First-principles data

monoclinic K$_{2}$SrCd$_{2}$O$_{4}$ (C2/m) by HSE06 -> computed band gap 2.7 eV
TaNbO5 (P4/nmm) by RS-DDH -> computed band gap 4.5 eV
tetragonal Ti$_{3}$Cu$_{2}$ (I4/mmm), (110) face, 4.3 Å thick film by BEEF-vdW -> computed band gap 0.0 eV
NpAs (Fm-3m), (001) surface, 8.6 Å film by PBEsol -> computed band gap 0.0 eV
NaLiZnSe2 (C2/m) by AM05 -> computed band gap 1.9 eV
Ti4PdCu (P2/m) by PBEsol (remark: doubtful: it relaxed to a cell whose proportions differ from the given one's by over 8%) -> computed band gap 0.0 eV
monoclinic CdClI (P2$_{1}$/m) by HSE06+D3 -> computed band gap 3.5 eV
orthorhombic Ru$_{3}$Rh$_{2}$CoAl$_{6}$ (Immm), (001) face, 12.5 Å thick film by HSE03 -> computed band gap 0.0 eV
Pd4Ag5 (I4/mmm) by PBEsol+DMFT -> computed band gap 0.0 eV
tetragonal CaRu$_{2}$GeAs (I4mm), (100) face, 8.4 Å thick film by r2SCAN+rVV10 -> computed band gap 0.0 eV
tetragonal Nb$_{2}$Au (P4/nmm) by r2SCAN+SOC -> computed band gap 0.0 eV
monoclinic Tl$_{2}$CSe$_{2}$S (Cc) by mBEEF -> computed band gap 1.8 eV
tetragonal TiPdAu (I4mm), (100) face, 8.3 Å thick film by HSE06 -> computed band gap 0.0 eV
orthorhombic ordered InP$_{0.5}$As$_{0.5}$ (Pca2$_{1}$), (100) face, 10.9 Å thick film by GW (G₀W₀@r2SCAN) -> computed band gap 1.2 eV
Ti2RuSi2 (P4/mbm), (100) surface, 9.2 Å film by N12 -> computed band gap 0.0 eV
monoclinic Ca$_{2}$AuAsO$_{6}$ (C2/m) by PBEsol -> computed band gap 1.9 eV